We ran BEEF-vdW on rev-vdW-DF2 geometries on an ordered monolayer of the phosphonic acid C18H39O3P (R-PO(OH)2 → RPO3H* + H*, R = octadecyl, H* on a surface anion) on clean α-Al2O3(1-102) surface (surface density 4.11 molecules per nm², 1 in each cell) (remark: this kind of calculation missed its lab check; such changes were mostly too negative) and found that its change in work function after coating, taken as the vacuum-level step with band bending neglected is -1.07 eV.
When an ordered monolayer of the thiol C7H8S (R-SH → RS* + ½ H2, R = benzyl) on adsorbate-free RuAl(110) (surface density 3.19 molecules per nm², 2 in each cell) is calculated with optB88-vdW on rev-vdW-DF2 geometries (remark: not checked against measurements; r2SCAN+rVV10's magnetism here may be an artefact; a ring has leant over, and binds through its carbons), the per-molecule reaction energy ΔEr (from the uncoated surface and gaseous reactant, ΔEr < 0 favorable) is -2.73 eV.
We ran PBEsol on Nb 3-atom cluster on dimerized Si(100)-(2×1) carrying a single H on every dimer atom (lowest-energy configuration found, surface reaction allowed) (remark: the same calculation in r2SCAN+rVV10 missed its lab check; an atom lies within the surface; it reacts with the surface, and a lower structure may well be missing; the program warned about an electronic state) and found that its binding energy per atom relative to free atoms (positive = bound) is 6.43 eV.
When one excess Y atom in hydrogenated a-Si with 10% H (EF = Eg/2 above the VBM) is calculated with r2SCAN+rVV10 on r2SCAN geometries (remark: not checked against measurements; a learned potential made the glass), the energetically favored charge state is 1 e.